Simulation summary

Formula, Symmetry, System, Functional, Heat of solution of Cu [eV], Heat of solution of Cu at saturation [eV], Change of volume by one atom of Cu [Å³], Excess of the heat at saturation over that from the element [eV]
Hf7V9Si8, P4mm, dilute Cu solute, r2SCAN, 1.17, 1.17, -0.5, 0.00
orthorhombic Fe₃Co₂B₂, Cmmm, single copper impurity atom, r2SCAN, 0.41, 0.41, 0.7, 0.00
Ti7C6, R-3, dilute Cu solute, PBEsol, 2.85, 2.86, 8.9, 0.01
tetragonal Zr₄BN, P4₁22, single copper impurity atom, r2SCAN, 1.66, 2.26, 5.9, 0.60
tetragonal FeCo₂Ni, P4/mmm, single copper impurity atom, r2SCAN, 0.32, 0.32, 1.1, 0.00
tetragonal Ti₆Al₂N, I4/mmm, single copper impurity atom, r2SCAN, 0.21, 0.49, -2.0, 0.27
triclinic V₆CN, P1, single copper impurity atom, r2SCAN, 1.85, 1.85, -0.2, 0.00
tetragonal V₅Si₃, I4/mcm, single copper impurity atom, r2SCAN, 0.49, 0.49, 0.5, 0.00